Simulation summary

WC run on Cu3Co2Ni intermetallic (space group P4/mmm) (remark: doubtful: it includes the strain energy of another functional's geometry) finished: ΔEf = 0.16 eV/atom
SevenNet-l3i5 (machine-learned potential) run on SiTa (space group P6_3/mmc) (remark: doubtful: it relaxed to a cell whose proportions differ from the given one's by over 8%) finished: ΔEf = -0.39 eV/atom
rev-vdW-DF2 run on indium aluminum antimonide (InAl2Sb3) (space group P3m1) (remark: doubtful: it includes the strain energy of another functional's geometry) finished: ΔEf = -0.12 eV/atom
rSCAN run on hafnium niobium titanium silicide (HfNb2TiSi4) (space group R3m) (remark: doubtful: it includes the strain energy of another functional's geometry) finished: ΔEf = -0.40 eV/atom